Calculated properties

| formula | space group | method | result | experiment |
|---|---|---|---|---|
| Ti3Zn2O | No. 213 | r2SCAN, quasi-harmonic to first order | r²SCAN orientation-averaged coefficient of linear thermal expansion at 300 K 10.1 ×10⁻⁶ K⁻¹; r²SCAN mean coefficient of linear thermal expansion (CLTE) between 300 and 1000 K 11.2 ×10⁻⁶ K⁻¹; thermodynamic Gruneisen parameter γ_th at T = 300 K from the r2SCAN meta-GGA 1.62; constant-volume thermal pressure coefficient at 300 K from the r2SCAN functional 4.57 MPa/K | - |
| Cd2MnTe3 | P3m1 | r2SCAN, quasi-harmonic to first order | r²SCAN orientation-averaged coefficient of linear thermal expansion at 300 K 5.3 ×10⁻⁶ K⁻¹; r²SCAN mean coefficient of linear thermal expansion (CLTE) between 300 and 1000 K 5.6 ×10⁻⁶ K⁻¹; thermodynamic Gruneisen parameter γ_th at T = 300 K from the r2SCAN meta-GGA 0.53; constant-volume thermal pressure coefficient at 300 K from the r2SCAN functional 0.63 MPa/K | - |
| X2-Sc2SiO5 | C2/c | r2SCAN, quasi-harmonic to first order | r²SCAN orientation-averaged coefficient of linear thermal expansion at 300 K 5.1 ×10⁻⁶ K⁻¹; r²SCAN mean coefficient of linear thermal expansion (CLTE) between 300 and 1000 K 6.5 ×10⁻⁶ K⁻¹; thermodynamic Gruneisen parameter γ_th at T = 300 K from the r2SCAN meta-GGA 0.82; constant-volume thermal pressure coefficient at 300 K from the r2SCAN functional 2.00 MPa/K; r2SCAN lattice thermal expansion coefficient (1/a)(da/dT) at 300 K 1.8 ×10⁻⁶ K⁻¹; coefficient of thermal expansion α_b in the b direction at 300 K calculated with r2SCAN 7.9 ×10⁻⁶ K⁻¹ | linear thermal expansion coefficient = 6.65 10⁻⁶/K (ceramic, 298 to 1723 K) |
| ScTi4N5 | No. 71 | r2SCAN, quasi-harmonic to first order | r²SCAN orientation-averaged coefficient of linear thermal expansion at 300 K 7.6 ×10⁻⁶ K⁻¹; r²SCAN mean coefficient of linear thermal expansion (CLTE) between 300 and 1000 K 9.22 ×10⁻⁶ K⁻¹; thermodynamic Gruneisen parameter γ_th at T = 300 K from the r2SCAN meta-GGA 1.94; constant-volume thermal pressure coefficient at 300 K from the r2SCAN functional 6.14 MPa/K | - |
| spinel ZnCr2O4 | - | r2SCAN, quasi-harmonic to first order | r²SCAN orientation-averaged coefficient of linear thermal expansion at 300 K 4.8 ×10⁻⁶ K⁻¹; r²SCAN mean coefficient of linear thermal expansion (CLTE) between 300 and 1000 K 6.4 ×10⁻⁶ K⁻¹; thermodynamic Gruneisen parameter γ_th at T = 300 K from the r2SCAN meta-GGA 0.97; constant-volume thermal pressure coefficient at 300 K from the r2SCAN functional 2.83 MPa/K | linear thermal expansion coefficient = 7.1 10⁻⁶/K (spinel, listed for 800 °C) |
| Cu3AsSe3S | No. 8 | r2SCAN, quasi-harmonic to first order | r²SCAN orientation-averaged coefficient of linear thermal expansion at 300 K 12.1 ×10⁻⁶ K⁻¹; r²SCAN mean coefficient of linear thermal expansion (CLTE) between 300 and 1000 K 13.2 ×10⁻⁶ K⁻¹; thermodynamic Gruneisen parameter γ_th at T = 300 K from the r2SCAN meta-GGA 1.30; constant-volume thermal pressure coefficient at 300 K from the r2SCAN functional 2.49 MPa/K | - |
| Fe2MoAl | No. 225 | r2SCAN, quasi-harmonic to first order | r²SCAN orientation-averaged coefficient of linear thermal expansion at 300 K 10.45 ×10⁻⁶ K⁻¹; r²SCAN mean coefficient of linear thermal expansion (CLTE) between 300 and 1000 K 11.5 ×10⁻⁶ K⁻¹; thermodynamic Gruneisen parameter γ_th at T = 300 K from the r2SCAN meta-GGA 1.62; constant-volume thermal pressure coefficient at 300 K from the r2SCAN functional 4.73 MPa/K | - |
| LaRu2P2 | No. 139 | r2SCAN, quasi-harmonic to first order | r²SCAN orientation-averaged coefficient of linear thermal expansion at 300 K 8.2 ×10⁻⁶ K⁻¹; r²SCAN mean coefficient of linear thermal expansion (CLTE) between 300 and 1000 K 8.8 ×10⁻⁶ K⁻¹; thermodynamic Gruneisen parameter γ_th at T = 300 K from the r2SCAN meta-GGA 1.303; constant-volume thermal pressure coefficient at 300 K from the r2SCAN functional 2.75 MPa/K | - |
| Sc2CdN | No. 63 | r2SCAN, quasi-harmonic to first order | r²SCAN orientation-averaged coefficient of linear thermal expansion at 300 K 11.04 ×10⁻⁶ K⁻¹; r²SCAN mean coefficient of linear thermal expansion (CLTE) between 300 and 1000 K 12.2 ×10⁻⁶ K⁻¹; thermodynamic Gruneisen parameter γ_th at T = 300 K from the r2SCAN meta-GGA 1.49; constant-volume thermal pressure coefficient at 300 K from the r2SCAN functional 3.27 MPa/K | - |
| CaBe2N2 | No. 140 | r2SCAN, quasi-harmonic to first order | r²SCAN orientation-averaged coefficient of linear thermal expansion at 300 K 10.7 ×10⁻⁶ K⁻¹; r²SCAN mean coefficient of linear thermal expansion (CLTE) between 300 and 1000 K 12.7 ×10⁻⁶ K⁻¹; thermodynamic Gruneisen parameter γ_th at T = 300 K from the r2SCAN meta-GGA 1.28; constant-volume thermal pressure coefficient at 300 K from the r2SCAN functional 3.08 MPa/K | - |
| SrRh5As2 | Immm | r2SCAN, quasi-harmonic to first order | r²SCAN orientation-averaged coefficient of linear thermal expansion at 300 K 11.7 ×10⁻⁶ K⁻¹; r²SCAN mean coefficient of linear thermal expansion (CLTE) between 300 and 1000 K 12.1 ×10⁻⁶ K⁻¹; thermodynamic Gruneisen parameter γ_th at T = 300 K from the r2SCAN meta-GGA 2.22; constant-volume thermal pressure coefficient at 300 K from the r2SCAN functional 5.24 MPa/K | - |
| Zr4AlC2 | No. 63 | r2SCAN, quasi-harmonic to first order | r²SCAN orientation-averaged coefficient of linear thermal expansion at 300 K 6.3 ×10⁻⁶ K⁻¹; r²SCAN mean coefficient of linear thermal expansion (CLTE) between 300 and 1000 K 7.08 ×10⁻⁶ K⁻¹; thermodynamic Gruneisen parameter γ_th at T = 300 K from the r2SCAN meta-GGA 1.33; constant-volume thermal pressure coefficient at 300 K from the r2SCAN functional 2.81 MPa/K | - |